Relaxed structures from a DFT study of these cases:
- a 2-atom Bi cluster on hydroxylated α-Al2O3(0001), with 15.3 bridging OH per nm²
- a single Bi adatom on hydroxylated α-Al2O3(0001), with 15.3 bridging OH per nm²
- a 3-atom Bi cluster on hydroxylated α-Al2O3(0001), with 15.3 bridging OH per nm²
- a 4-atom Bi cluster on hydroxylated α-Al2O3(0001), with 15.3 bridging OH per nm²
- a 5-atom Bi cluster on hydroxylated α-Al2O3(0001), with 15.3 bridging OH per nm²
- a 6-atom Bi cluster on hydroxylated α-Al2O3(0001), with 15.3 bridging OH per nm²

They can include metastable forms and reference structures, such as a clean host or a free molecule. Learned potentials proposed many of the starting structures, and made any amorphous part.

A slab (Al49Bi4H21O84), relaxed in r2SCAN+rVV10 with the first 35 atoms held:
158
Lattice="12.5758 0 0 -6.2879 10.891 0 0 0 26" pbc="T T F"
Al 0.001 0 2
Al 8.085 1.556 2
Al 3.594 3.112 2
Al -0.897 4.668 2
Al 7.187 6.224 2
Al 2.696 7.78 2
Al -1.796 9.336 2
O 11.002 0.59 2.137
O 1.299 1.069 2.137
O 3.871 1.453 2.137
O 6.511 2.146 2.137
O 9.383 2.625 2.137
O -0.621 3.009 2.137
O 2.019 3.702 2.137
O 4.892 4.181 2.137
O 7.464 4.565 2.137
O -2.472 5.258 2.137
O 0.401 5.737 2.137
O 2.972 6.121 2.137
O 5.612 6.814 2.137
O -4.091 7.293 2.137
O -1.519 7.677 2.137
O 1.121 8.369 2.137
O 3.994 8.848 2.137
O 6.565 9.233 2.137
O -3.37 9.925 2.137
O -0.498 10.404 2.137
O 2.074 10.788 2.137
Al 5.39 1.038 3.002
Al 0.899 2.594 3.002
Al 8.984 4.149 3.002
Al 4.492 5.705 3.002
Al 0.001 7.261 3.002
Al -4.49 8.817 3.002
Al 3.594 10.373 3.002
Al 2.695 0.519 3.28
Al 10.78 2.075 3.281
Al 6.289 3.631 3.281
Al 1.797 5.187 3.28
Al -2.694 6.742 3.281
Al 5.391 8.298 3.282
Al 0.899 9.854 3.281
O 4.275 0.065 4.28
O 6.788 0.558 4.277
O 9.597 0.932 4.279
O -0.217 1.622 4.279
O 2.296 2.116 4.275
O 5.106 2.489 4.277
O 7.869 3.177 4.28
O 10.382 3.671 4.278
O 0.614 4.046 4.278
O 3.378 4.734 4.278
O 5.891 5.227 4.279
O 8.699 5.601 4.28
O -1.114 6.29 4.281
O 1.399 6.783 4.279
O 4.208 7.156 4.28
O 6.97 7.845 4.282
O -3.093 8.339 4.28
O -0.283 8.712 4.28
O 2.479 9.4 4.281
O 4.993 9.894 4.279
O -4.774 10.267 4.279
Al 3.593 3.111 5.144
Al -1.796 9.334 5.15
Al 0.001 0 5.151
Al 8.086 1.554 5.151
Al -0.898 4.667 5.152
Al 7.188 6.222 5.155
Al 2.696 7.778 5.152
Al 5.388 1.039 5.609
Al 0.895 2.596 5.611
Al 8.98 4.15 5.613
Al 4.49 5.706 5.611
Al -0.003 7.263 5.612
Al -4.495 8.817 5.614
Al 3.591 10.372 5.613
O 8.361 0.12 6.465
O 11.185 0.477 6.468
O 1.108 0.963 6.459
O 3.863 1.673 6.454
O 6.698 2.033 6.462
O 9.198 2.52 6.466
O -0.623 3.234 6.464
O 2.204 3.597 6.46
O 4.706 4.074 6.462
O 7.462 4.789 6.465
O -2.289 5.146 6.469
O 0.212 5.633 6.467
O 2.971 6.342 6.467
O 5.796 6.7 6.472
O 8.298 7.188 6.47
O -1.522 7.901 6.465
O 1.305 8.257 6.469
O 3.808 8.742 6.469
O 6.565 9.456 6.468
O -3.189 9.814 6.475
O -0.684 10.3 6.468
Al 2.686 0.521 7.385
Al 10.78 2.073 7.389
Al 6.292 3.627 7.388
Al 1.793 5.186 7.385
Al -2.695 6.741 7.392
Al 5.393 8.296 7.393
Al 0.903 9.853 7.39
Al 12.551 0.019 7.722
Al 8.065 1.576 7.722
Al 3.579 3.125 7.707
Al -0.923 4.688 7.724
Al 7.163 6.24 7.73
Al 2.675 7.8 7.724
Al -1.814 9.351 7.718
O 5.118 2.641 8.539
O 4.087 0.001 8.616
O 6.936 0.445 8.608
H 4.831 0.631 8.596
O 9.604 1.099 8.569
O -0.422 1.542 8.625
O 2.43 2.012 8.568
H 0.331 2.157 8.641
O 7.661 3.096 8.625
O -2.044 3.555 8.612
O 0.623 4.216 8.571
O 3.186 4.652 8.624
O 6.033 5.107 8.609
H 3.94 5.27 8.63
O 8.707 5.769 8.571
O -1.322 6.211 8.629
O 1.546 6.667 8.606
H -0.567 6.824 8.649
O 4.214 7.32 8.573
O 6.762 7.763 8.633
O -2.939 8.231 8.618
O -0.276 8.879 8.569
O 2.271 9.319 8.63
O 5.14 9.778 8.611
O -4.77 10.45 8.583
H 8.412 3.712 8.657
H 7.515 8.377 8.665
H 3.023 9.936 8.657
H 7.314 0.176 9.448
H -1.655 3.27 9.442
H 6.389 4.807 9.449
H -2.547 7.937 9.444
H 5.529 9.502 9.445
H 9.769 1.352 9.477
H 2.685 1.804 9.473
H 5.294 2.798 9.47
H 0.771 4.461 9.485
H 8.873 6.008 9.482
H 1.908 6.408 9.457
H 4.381 7.575 9.48
H -0.095 9.116 9.478
H -4.65 10.763 9.483
Bi 4.11 0.081 11.597
Bi 3.4 4.136 11.674
Bi 1.821 1.753 12.394
Bi 5.669 2.428 12.451

A slab (Al49Bi4H21O84), relaxed in r2SCAN+rVV10 with the first 35 atoms held:
158
Lattice="12.5758 0 0 -6.2879 10.891 0 0 0 26" pbc="T T F"
Al 0.001 0 2
Al 8.085 1.556 2
Al 3.594 3.112 2
Al -0.897 4.668 2
Al 7.187 6.224 2
Al 2.696 7.78 2
Al -1.796 9.336 2
O 11.002 0.59 2.137
O 1.299 1.069 2.137
O 3.871 1.453 2.137
O 6.511 2.146 2.137
O 9.383 2.625 2.137
O -0.621 3.009 2.137
O 2.019 3.702 2.137
O 4.892 4.181 2.137
O 7.464 4.565 2.137
O -2.472 5.258 2.137
O 0.401 5.737 2.137
O 2.972 6.121 2.137
O 5.612 6.814 2.137
O -4.091 7.293 2.137
O -1.519 7.677 2.137
O 1.121 8.369 2.137
O 3.994 8.848 2.137
O 6.565 9.233 2.137
O -3.37 9.925 2.137
O -0.498 10.404 2.137
O 2.074 10.788 2.137
Al 5.39 1.038 3.002
Al 0.899 2.594 3.002
Al 8.984 4.149 3.002
Al 4.492 5.705 3.002
Al 0.001 7.261 3.002
Al -4.49 8.817 3.002
Al 3.594 10.373 3.002
Al 2.695 0.519 3.28
Al 10.78 2.074 3.279
Al 6.289 3.631 3.279
Al 1.798 5.187 3.279
Al -2.694 6.743 3.279
Al 5.39 8.299 3.28
Al 0.899 9.854 3.28
O 4.275 0.066 4.281
O 6.788 0.559 4.279
O 9.598 0.932 4.278
O -0.215 1.621 4.279
O 2.297 2.115 4.278
O 5.106 2.489 4.279
O 7.867 3.177 4.28
O 10.381 3.671 4.276
O 0.616 4.045 4.277
O 3.377 4.734 4.28
O 5.89 5.227 4.278
O 8.698 5.6 4.278
O -1.113 6.29 4.279
O 1.399 6.783 4.279
O 4.208 7.156 4.279
O 6.97 7.845 4.28
O -3.092 8.338 4.279
O -0.283 8.712 4.28
O 2.479 9.4 4.281
O 4.992 9.894 4.278
O -4.774 10.268 4.279
Al -0.897 4.666 5.146
Al 8.086 1.555 5.151
Al 3.595 3.111 5.151
Al 7.187 6.222 5.151
Al 2.696 7.778 5.153
Al -1.795 9.334 5.153
Al -6.287 10.89 5.151
Al 5.388 1.038 5.612
Al 0.897 2.594 5.609
Al 8.98 4.151 5.609
Al 4.488 5.707 5.611
Al -0.002 7.262 5.611
Al -4.494 8.818 5.611
Al 3.59 10.373 5.611
O 8.358 0.12 6.463
O 11.187 0.477 6.467
O 1.113 0.965 6.466
O 3.869 1.676 6.465
O 6.693 2.033 6.472
O 9.193 2.517 6.46
O -0.624 3.231 6.454
O 2.204 3.589 6.467
O 4.705 4.076 6.466
O 7.461 4.788 6.463
O -2.286 5.152 6.459
O 0.215 5.631 6.465
O 2.97 6.344 6.465
O 5.796 6.702 6.468
O 8.297 7.187 6.465
O -1.52 7.899 6.466
O 1.304 8.257 6.471
O 3.806 8.744 6.467
O 6.563 9.456 6.464
O -3.186 9.813 6.469
O -0.684 10.3 6.468
Al 2.696 0.518 7.389
Al 10.778 2.073 7.384
Al 6.287 3.63 7.387
Al 1.798 5.184 7.392
Al -2.696 6.741 7.387
Al 5.39 8.298 7.389
Al 0.9 9.852 7.39
Al 12.555 0.02 7.722
Al 8.066 1.573 7.722
Al 3.571 3.131 7.721
Al -0.916 4.685 7.71
Al 7.163 6.245 7.722
Al 2.672 7.798 7.726
Al -1.818 9.354 7.724
O 6.944 0.444 8.619
O 9.607 1.102 8.568
O -0.421 1.546 8.625
O 2.45 1.998 8.615
H 0.326 2.169 8.641
O 5.113 2.658 8.574
O 7.67 3.103 8.626
O 10.513 3.562 8.565
H 8.425 3.719 8.613
O 0.621 4.204 8.557
O 3.171 4.652 8.629
O 6.041 5.11 8.612
O 8.706 5.768 8.563
O -1.315 6.206 8.63
O 1.546 6.664 8.613
H -0.56 6.821 8.647
O 4.214 7.324 8.571
O 6.763 7.766 8.629
O -2.946 8.222 8.607
O -0.278 8.88 8.575
O 2.272 9.32 8.63
O 5.143 9.78 8.614
O -4.768 10.436 8.57
O -2.219 10.875 8.632
H 4.823 0.599 8.657
H 3.923 5.269 8.653
H 7.518 8.377 8.652
H 3.026 9.935 8.653
H 7.357 0.152 9.435
H 2.859 1.709 9.435
H -1.747 3.315 9.44
H 6.443 4.834 9.439
H 1.935 6.37 9.44
H -2.57 7.94 9.444
H 5.546 9.487 9.435
H 9.778 1.349 9.48
H 5.258 2.948 9.474
H 0.773 4.408 9.481
H 8.868 5.982 9.483
H 4.376 7.587 9.476
H -0.119 9.161 9.475
H -4.601 10.702 9.474
Bi 8.847 3.332 11.845
Bi -1.478 5.283 11.839
Bi -0.91 2.356 11.988
Bi -2.121 3.755 14.331

A slab (Al49Bi4H21O84), relaxed in r2SCAN+rVV10 with the first 35 atoms held:
158
Lattice="12.5758 0 0 -6.2879 10.891 0 0 0 26" pbc="T T F"
Al 0.001 0 2
Al 8.085 1.556 2
Al 3.594 3.112 2
Al -0.897 4.668 2
Al 7.187 6.224 2
Al 2.696 7.78 2
Al -1.796 9.336 2
O 11.002 0.59 2.137
O 1.299 1.069 2.137
O 3.871 1.453 2.137
O 6.511 2.146 2.137
O 9.383 2.625 2.137
O -0.621 3.009 2.137
O 2.019 3.702 2.137
O 4.892 4.181 2.137
O 7.464 4.565 2.137
O -2.472 5.258 2.137
O 0.401 5.737 2.137
O 2.972 6.121 2.137
O 5.612 6.814 2.137
O -4.091 7.293 2.137
O -1.519 7.677 2.137
O 1.121 8.369 2.137
O 3.994 8.848 2.137
O 6.565 9.233 2.137
O -3.37 9.925 2.137
O -0.498 10.404 2.137
O 2.074 10.788 2.137
Al 5.39 1.038 3.002
Al 0.899 2.594 3.002
Al 8.984 4.149 3.002
Al 4.492 5.705 3.002
Al 0.001 7.261 3.002
Al -4.49 8.817 3.002
Al 3.594 10.373 3.002
Al 2.696 0.519 3.281
Al 10.78 2.075 3.281
Al 6.289 3.631 3.28
Al 1.797 5.187 3.281
Al -2.694 6.743 3.281
Al 5.39 8.299 3.281
Al 0.899 9.854 3.281
O 4.275 0.065 4.281
O 6.788 0.559 4.278
O 9.598 0.933 4.279
O -0.216 1.621 4.281
O 2.297 2.116 4.278
O 5.106 2.488 4.278
O 7.869 3.176 4.279
O 10.382 3.67 4.278
O 0.615 4.045 4.279
O 3.376 4.733 4.279
O 5.889 5.227 4.275
O 8.7 5.601 4.278
O -1.114 6.289 4.281
O 1.398 6.783 4.279
O 4.207 7.157 4.278
O 6.971 7.846 4.279
O -3.092 8.339 4.279
O -0.284 8.712 4.28
O 2.479 9.401 4.281
O 4.992 9.894 4.279
O -4.775 10.268 4.28
Al 7.187 6.222 5.146
Al 8.085 1.554 5.15
Al 3.595 3.111 5.151
Al -0.897 4.666 5.151
Al 2.695 7.778 5.151
Al -1.795 9.334 5.153
Al -6.286 10.89 5.152
Al 5.387 1.038 5.612
Al 0.896 2.593 5.612
Al 8.981 4.15 5.61
Al 4.489 5.707 5.61
Al -0.003 7.262 5.612
Al -4.493 8.817 5.612
Al 3.591 10.373 5.612
O 8.36 0.121 6.464
O 11.187 0.477 6.469
O 1.113 0.964 6.469
O 3.867 1.675 6.463
O 6.695 2.033 6.468
O 9.198 2.52 6.467
O -0.622 3.232 6.465
O 2.201 3.589 6.472
O 4.701 4.073 6.458
O 7.459 4.786 6.454
O -2.287 5.145 6.467
O 0.214 5.632 6.467
O 2.97 6.343 6.463
O 5.799 6.709 6.457
O 8.3 7.187 6.466
O -1.521 7.9 6.466
O 1.304 8.257 6.469
O 3.806 8.743 6.466
O 6.565 9.455 6.466
O -3.187 9.812 6.47
O -0.685 10.299 6.467
Al 2.697 0.517 7.389
Al 10.782 2.073 7.387
Al 6.285 3.629 7.383
Al 1.797 5.185 7.386
Al -2.692 6.74 7.391
Al 5.389 8.296 7.386
Al 0.899 9.853 7.387
Al 12.555 0.019 7.724
Al 8.065 1.576 7.721
Al 3.573 3.129 7.722
Al -0.92 4.688 7.722
Al 7.168 6.241 7.711
Al 2.672 7.801 7.724
Al -1.819 9.354 7.726
O 6.94 0.446 8.612
O 9.605 1.1 8.568
O -0.422 1.54 8.631
O 2.451 2 8.618
O 5.116 2.657 8.565
O 7.666 3.103 8.624
O -2.042 3.555 8.613
H 8.411 3.729 8.633
O 0.622 4.213 8.572
O 3.178 4.658 8.627
O 6.015 5.121 8.556
H 3.933 5.273 8.614
O 8.706 5.759 8.554
O -1.32 6.208 8.629
O 1.549 6.666 8.611
O 4.215 7.324 8.563
O 6.768 7.761 8.63
O -2.946 8.22 8.611
H 7.523 8.375 8.649
O -0.277 8.88 8.569
O 2.271 9.322 8.628
O 5.139 9.778 8.607
H 3.026 9.934 8.649
O -4.768 10.435 8.572
O -2.219 10.877 8.629
H 4.822 0.6 8.652
H 0.331 2.155 8.655
H -0.57 6.825 8.652
H 7.338 0.152 9.435
H 2.859 1.709 9.438
H -1.642 3.269 9.437
H 1.946 6.39 9.441
H -2.565 7.927 9.442
H 5.514 9.494 9.443
H 9.785 1.346 9.475
H 5.285 2.898 9.479
H 0.774 4.49 9.475
H 6.29 4.899 9.451
H 8.861 5.944 9.481
H 4.387 7.53 9.483
H -0.111 9.134 9.477
H -4.603 10.702 9.476
Bi 7.229 3.788 11.869
Bi 4.411 4.788 11.89
Bi 6.675 6.725 11.906
Bi 6.112 5.07 14.333

A slab (Al49Bi4H21O84), relaxed in PBEsol with the first 35 atoms held:
158
Lattice="12.5758 0 0 -6.2879 10.891 0 0 0 26" pbc="T T F"
Al 0.001 0 2
Al 8.085 1.556 2
Al 3.594 3.112 2
Al -0.897 4.668 2
Al 7.187 6.224 2
Al 2.696 7.78 2
Al -1.796 9.336 2
O 11.002 0.59 2.137
O 1.299 1.069 2.137
O 3.871 1.453 2.137
O 6.511 2.146 2.137
O 9.383 2.625 2.137
O -0.621 3.009 2.137
O 2.019 3.702 2.137
O 4.892 4.181 2.137
O 7.464 4.565 2.137
O -2.472 5.258 2.137
O 0.401 5.737 2.137
O 2.972 6.121 2.137
O 5.612 6.814 2.137
O -4.091 7.293 2.137
O -1.519 7.677 2.137
O 1.121 8.369 2.137
O 3.994 8.848 2.137
O 6.565 9.233 2.137
O -3.37 9.925 2.137
O -0.498 10.404 2.137
O 2.074 10.788 2.137
Al 5.39 1.038 3.002
Al 0.899 2.594 3.002
Al 8.984 4.149 3.002
Al 4.492 5.705 3.002
Al 0.001 7.261 3.002
Al -4.49 8.817 3.002
Al 3.594 10.373 3.002
Al 2.695 0.519 3.293
Al 10.78 2.075 3.292
Al 6.289 3.631 3.293
Al 1.797 5.187 3.293
Al -2.695 6.742 3.293
Al 5.391 8.298 3.294
Al 0.9 9.854 3.292
O 4.273 0.067 4.292
O 6.786 0.556 4.287
O 9.6 0.932 4.287
O -0.218 1.624 4.288
O 2.296 2.115 4.286
O 5.107 2.487 4.289
O 7.867 3.179 4.29
O 10.38 3.67 4.287
O 0.617 4.046 4.287
O 3.377 4.736 4.289
O 5.889 5.225 4.289
O 8.701 5.602 4.29
O -1.116 6.292 4.29
O 1.398 6.78 4.289
O 4.211 7.155 4.289
O 6.97 7.847 4.292
O -3.094 8.338 4.291
O -0.28 8.713 4.289
O 2.478 9.402 4.29
O 4.992 9.892 4.286
O -4.77 10.267 4.29
Al 0.001 -0.001 5.163
Al 8.086 1.554 5.164
Al 3.593 3.112 5.162
Al -0.897 4.666 5.164
Al 7.188 6.222 5.169
Al 2.698 7.777 5.165
Al -1.794 9.334 5.16
Al 5.387 1.04 5.623
Al 0.896 2.596 5.623
Al 8.978 4.15 5.625
Al 4.491 5.703 5.626
Al 0 7.261 5.622
Al -4.494 8.818 5.627
Al 3.592 10.371 5.623
O 8.363 0.121 6.48
O 11.184 0.476 6.485
O 1.106 0.96 6.475
O 3.859 1.668 6.481
O 6.698 2.033 6.482
O 9.198 2.519 6.482
O -0.623 3.235 6.479
O 2.206 3.598 6.48
O 4.705 4.07 6.486
O 7.461 4.79 6.484
O -2.289 5.147 6.486
O 0.212 5.633 6.485
O 2.97 6.341 6.485
O 5.797 6.699 6.491
O 8.3 7.189 6.489
O -1.523 7.901 6.478
O 1.308 8.255 6.487
O 3.81 8.741 6.485
O 6.564 9.456 6.484
O -3.185 9.815 6.504
O -0.684 10.299 6.489
Al 2.675 0.52 7.411
Al 10.781 2.073 7.406
Al 6.293 3.626 7.418
Al 1.794 5.185 7.409
Al -2.697 6.741 7.41
Al 5.393 8.295 7.413
Al 0.911 9.854 7.407
Al 12.548 0.018 7.748
Al 8.065 1.579 7.749
Al 3.577 3.125 7.744
Al -0.926 4.689 7.748
Al -1.805 9.345 7.739
Al 7.161 6.24 7.759
Al 2.678 7.799 7.751
O 6.934 0.438 8.639
H 4.85 0.677 8.61
O 9.609 1.081 8.594
O 2.406 2.009 8.588
H 0.351 2.171 8.648
O 5.121 2.616 8.571
O -2.049 3.55 8.646
O 0.621 4.208 8.602
O 6.02 5.104 8.638
O 8.712 5.76 8.6
O 1.543 6.663 8.643
O 4.219 7.307 8.602
O -0.263 8.857 8.589
O 5.137 9.773 8.647
O -4.766 10.439 8.616
O 4.111 0.012 8.662
O -0.42 1.552 8.65
O 7.669 3.106 8.654
H 8.432 3.731 8.674
O 3.184 4.653 8.669
H 3.96 5.269 8.681
O -1.318 6.221 8.658
H -0.548 6.839 8.663
O 6.769 7.772 8.665
O -2.932 8.231 8.662
H 7.534 8.394 8.687
O 2.278 9.327 8.66
H 3.043 9.952 8.677
H -1.601 3.227 9.446
H -2.474 7.88 9.446
H 7.361 0.135 9.457
H 9.774 1.375 9.5
H 2.583 1.828 9.53
H 5.266 2.777 9.521
H 0.761 4.514 9.51
H 6.396 4.779 9.473
H 8.875 6.032 9.513
H 1.969 6.361 9.463
H 4.385 7.612 9.505
H -0.069 9.101 9.505
H 5.582 9.466 9.455
H -4.667 10.786 9.524
Bi -2.144 10.673 11.329
Bi 3.028 3.731 11.77
Bi 1.767 1.116 12.356
Bi 5.404 2.193 12.458

A slab (Al49Bi4H21O84), relaxed in rev-vdW-DF2 with the first 35 atoms held:
158
Lattice="12.5758 0 0 -6.2879 10.891 0 0 0 26" pbc="T T F"
Al 0.001 0 2
Al 8.085 1.556 2
Al 3.594 3.112 2
Al -0.897 4.668 2
Al 7.187 6.224 2
Al 2.696 7.78 2
Al -1.796 9.336 2
O 11.002 0.59 2.137
O 1.299 1.069 2.137
O 3.871 1.453 2.137
O 6.511 2.146 2.137
O 9.383 2.625 2.137
O -0.621 3.009 2.137
O 2.019 3.702 2.137
O 4.892 4.181 2.137
O 7.464 4.565 2.137
O -2.472 5.258 2.137
O 0.401 5.737 2.137
O 2.972 6.121 2.137
O 5.612 6.814 2.137
O -4.091 7.293 2.137
O -1.519 7.677 2.137
O 1.121 8.369 2.137
O 3.994 8.848 2.137
O 6.565 9.233 2.137
O -3.37 9.925 2.137
O -0.498 10.404 2.137
O 2.074 10.788 2.137
Al 5.39 1.038 3.002
Al 0.899 2.594 3.002
Al 8.984 4.149 3.002
Al 4.492 5.705 3.002
Al 0.001 7.261 3.002
Al -4.49 8.817 3.002
Al 3.594 10.373 3.002
Al 2.695 0.519 3.3
Al 10.78 2.075 3.3
Al 6.289 3.631 3.301
Al 1.797 5.187 3.3
Al -2.694 6.742 3.301
Al 5.391 8.298 3.302
Al 0.899 9.854 3.3
O 4.273 0.065 4.3
O 6.788 0.556 4.297
O 9.599 0.934 4.297
O -0.219 1.623 4.299
O 2.297 2.114 4.296
O 5.107 2.49 4.296
O 7.867 3.178 4.299
O 10.382 3.669 4.297
O 0.616 4.047 4.298
O 3.376 4.735 4.298
O 5.891 5.225 4.298
O 8.701 5.602 4.299
O -1.116 6.291 4.301
O 1.4 6.78 4.299
O 4.21 7.157 4.3
O 6.969 7.845 4.302
O -3.092 8.337 4.3
O -0.281 8.713 4.299
O 2.477 9.4 4.3
O 4.993 9.891 4.298
O -4.772 10.268 4.299
Al 0.001 0 5.178
Al 8.086 1.554 5.178
Al 3.594 3.111 5.173
Al -0.898 4.667 5.179
Al 7.188 6.222 5.183
Al 2.697 7.778 5.18
Al -1.795 9.334 5.177
Al 5.388 1.039 5.638
Al 0.895 2.596 5.639
Al 8.98 4.149 5.641
Al 4.49 5.705 5.641
Al -0.001 7.262 5.64
Al -4.495 8.817 5.643
Al 3.591 10.372 5.641
O 8.36 0.118 6.502
O 11.184 0.478 6.506
O 1.109 0.962 6.498
O 3.861 1.67 6.494
O 6.697 2.034 6.501
O 9.2 2.519 6.504
O -0.624 3.233 6.503
O 2.204 3.597 6.502
O 4.708 4.073 6.502
O 7.461 4.788 6.504
O -2.29 5.148 6.508
O 0.215 5.633 6.506
O 2.97 6.34 6.507
O 5.796 6.701 6.511
O 8.3 7.189 6.511
O -1.523 7.899 6.503
O 1.306 8.258 6.507
O 3.81 8.742 6.508
O 6.563 9.454 6.506
O -3.188 9.816 6.517
O -0.683 10.3 6.508
Al 2.684 0.521 7.435
Al 10.781 2.073 7.436
Al 6.293 3.626 7.438
Al 1.795 5.185 7.435
Al -2.696 6.741 7.438
Al 5.394 8.296 7.441
Al 0.906 9.853 7.436
Al 12.55 0.019 7.775
Al 8.065 1.577 7.775
Al 3.579 3.125 7.763
Al -0.924 4.688 7.776
Al 7.162 6.24 7.785
Al 2.676 7.8 7.778
Al -1.811 9.349 7.77
O 9.607 1.084 8.628
O 2.416 2.013 8.626
O 5.121 2.627 8.601
O 0.623 4.205 8.632
O 8.71 5.757 8.63
O 4.217 7.306 8.632
O -0.269 8.862 8.623
O -4.768 10.438 8.643
O 4.101 0.008 8.684
O 6.926 0.445 8.665
H 4.851 0.652 8.659
O -0.417 1.549 8.685
H 0.346 2.171 8.701
O 7.668 3.101 8.687
O 10.521 3.556 8.673
H 8.43 3.724 8.718
O 3.19 4.654 8.693
O 6.021 5.107 8.669
H 3.957 5.277 8.704
O -1.316 6.217 8.69
O 1.537 6.668 8.67
H -0.552 6.837 8.708
O 6.768 7.769 8.696
O -2.946 8.233 8.682
H 7.531 8.391 8.729
O 2.277 9.325 8.693
O 5.131 9.779 8.673
H 3.038 9.949 8.722
H 7.315 0.17 9.512
H 9.77 1.353 9.542
H 2.663 1.805 9.546
H 5.28 2.805 9.543
H -1.651 3.263 9.506
H 0.758 4.484 9.549
H 6.389 4.802 9.515
H 8.874 6.009 9.549
H 1.921 6.4 9.52
H 4.384 7.578 9.546
H -2.536 7.921 9.505
H -0.078 9.096 9.543
H 5.535 9.497 9.51
H -4.659 10.764 9.553
Bi -2.206 10.804 11.566
Bi 3.227 3.992 11.773
Bi 1.75 1.489 12.458
Bi 5.556 2.324 12.503

A slab (Al49Bi4H21O84), relaxed in PBEsol with the first 35 atoms held:
158
Lattice="12.5758 0 0 -6.2879 10.891 0 0 0 26" pbc="T T F"
Al 0.001 0 2
Al 8.085 1.556 2
Al 3.594 3.112 2
Al -0.897 4.668 2
Al 7.187 6.224 2
Al 2.696 7.78 2
Al -1.796 9.336 2
O 11.002 0.59 2.137
O 1.299 1.069 2.137
O 3.871 1.453 2.137
O 6.511 2.146 2.137
O 9.383 2.625 2.137
O -0.621 3.009 2.137
O 2.019 3.702 2.137
O 4.892 4.181 2.137
O 7.464 4.565 2.137
O -2.472 5.258 2.137
O 0.401 5.737 2.137
O 2.972 6.121 2.137
O 5.612 6.814 2.137
O -4.091 7.293 2.137
O -1.519 7.677 2.137
O 1.121 8.369 2.137
O 3.994 8.848 2.137
O 6.565 9.233 2.137
O -3.37 9.925 2.137
O -0.498 10.404 2.137
O 2.074 10.788 2.137
Al 5.39 1.038 3.002
Al 0.899 2.594 3.002
Al 8.984 4.149 3.002
Al 4.492 5.705 3.002
Al 0.001 7.261 3.002
Al -4.49 8.817 3.002
Al 3.594 10.373 3.002
Al 2.695 0.519 3.293
Al 10.78 2.074 3.293
Al 6.289 3.631 3.293
Al 1.797 5.187 3.293
Al -2.694 6.743 3.293
Al 5.39 8.299 3.293
Al 0.899 9.854 3.294
O 4.274 0.067 4.291
O 6.787 0.558 4.289
O 9.6 0.932 4.289
O -0.217 1.622 4.29
O 2.296 2.113 4.288
O 5.109 2.489 4.289
O 7.866 3.179 4.29
O 10.379 3.669 4.286
O 0.618 4.045 4.287
O 3.376 4.735 4.29
O 5.888 5.225 4.288
O 8.701 5.601 4.288
O -1.115 6.291 4.289
O 1.398 6.781 4.289
O 4.21 7.156 4.289
O 6.969 7.847 4.291
O -3.093 8.336 4.289
O -0.281 8.712 4.29
O 2.477 9.402 4.291
O 4.991 9.892 4.289
O -4.772 10.268 4.289
Al 8.087 1.555 5.165
Al 3.594 3.11 5.164
Al -0.897 4.666 5.16
Al 7.187 6.222 5.165
Al 2.696 7.778 5.166
Al -1.795 9.333 5.165
Al -6.287 10.889 5.165
Al 5.388 1.038 5.624
Al 0.895 2.594 5.623
Al 8.98 4.151 5.623
Al 4.488 5.706 5.624
Al -0.002 7.261 5.624
Al -4.494 8.817 5.624
Al 3.59 10.373 5.625
O 8.359 0.121 6.482
O 11.186 0.477 6.49
O 1.112 0.965 6.485
O 3.87 1.677 6.482
O 6.693 2.033 6.492
O 9.193 2.517 6.482
O -0.627 3.231 6.475
O 2.203 3.589 6.488
O 4.704 4.076 6.484
O 7.46 4.788 6.481
O -2.285 5.153 6.479
O 0.215 5.63 6.486
O 2.97 6.345 6.483
O 5.795 6.701 6.488
O 8.296 7.186 6.485
O -1.52 7.9 6.484
O 1.304 8.256 6.49
O 3.806 8.743 6.486
O 6.563 9.458 6.481
O -3.185 9.812 6.488
O -0.684 10.299 6.486
Al 2.697 0.518 7.406
Al 10.777 2.073 7.412
Al 6.286 3.63 7.406
Al 1.799 5.184 7.413
Al -2.697 6.742 7.407
Al 5.39 8.298 7.407
Al 0.9 9.852 7.408
Al 3.569 3.133 7.749
Al -0.918 4.685 7.74
Al 12.554 0.022 7.75
Al 8.063 1.573 7.752
Al 7.161 6.247 7.752
Al 2.67 7.799 7.754
Al -1.819 9.356 7.751
O 9.607 1.087 8.604
O 5.116 2.643 8.601
O 10.498 3.563 8.597
H 8.444 3.734 8.628
O 0.624 4.186 8.585
O 6.036 5.105 8.648
O 8.71 5.752 8.586
O 1.541 6.66 8.648
O 4.217 7.308 8.598
O -2.953 8.219 8.639
O -0.275 8.864 8.602
O 5.14 9.774 8.65
O -4.764 10.419 8.596
O 6.938 0.437 8.655
H 4.841 0.616 8.674
O -0.417 1.553 8.662
O 2.449 1.992 8.651
H 0.336 2.193 8.663
O 7.674 3.112 8.662
O 3.177 4.662 8.662
H 3.94 5.288 8.671
O -1.311 6.214 8.669
H -0.543 6.837 8.674
O 6.766 7.776 8.66
H 7.536 8.394 8.67
O 2.277 9.33 8.662
H 3.043 9.953 8.673
O -2.214 10.885 8.663
H 7.405 0.107 9.442
H 2.913 1.664 9.44
H 6.492 4.791 9.447
H 1.979 6.327 9.449
H 5.597 9.442 9.441
H 9.774 1.376 9.517
H 5.261 2.971 9.5
H -1.76 3.316 9.487
H 0.763 4.409 9.517
H 8.891 5.955 9.517
H 4.383 7.605 9.503
H -2.535 7.9 9.455
H -0.113 9.181 9.501
H -4.591 10.72 9.499
Bi 8.823 3.315 11.889
Bi -1.502 5.261 11.873
Bi -0.94 2.336 11.997
Bi -2.126 3.722 14.355
